gaseous NbCl4(OiPr) (name: tetrachloro(isopropoxo)niobium) was studied in ωB97M-V//ωB97X-D3(BJ), where its Cl 3p AO contribution to the ionized MO (vertical ionization) equals 98 % and its r_rms of the orbital vacated on vertical ionisation equals 2.0 Å.